Simulation summary

crystal	symmetry	case	method	V/N [Å^3/atom]
lanthanum neodymium oxide LaNdO3	No. 156	-0.8% biaxial strain in the (0001) plane	SevenNet-l3i5 (machine-learned potential)	16.0